DFT results

CsMnBiCl6 (space group P312) | DFT-HSE06 | magnetic moment per atom 0.6 μ_B/atom